First-principles data

## Y2Pd2BiSb in R3m, rhombohedral
PET-OMat-S (machine-learned potential) results
E_f: -1.02 eV per atom